Simulation summary

ωB97X-D3(BJ) run on abstraction Ru(CH2CHCHCH2)(PhEt)(g) + NH2(g) → Ru(cyclo[C(CH2CH2)CHCHCHCHCH])(CH2CHCHCH2)(g) + NH3(g), PhEt: ethylbenzene finished: Hirshfeld charge on the Ru in the first product = 0.32 e, N-H distance (new bond in the second product) = 1.01 Å, N-H Mayer bond order (new bond in the second product) = 1.00, Hirshfeld charge on the N in the second product = -0.33 e
ωB97X-D3(BJ) run on gas-phase abstraction Ru(CH3)Cp(CO)2 + O → Ru(CH2)Cp(CO)2 + OH finished: Hirshfeld charge on the Ru in the first product = 0.33 e, O-H distance (new bond in the second product) = 0.98 Å, O-H Mayer bond order (new bond in the second product) = 0.99, Hirshfeld charge on the O in the second product = -0.17 e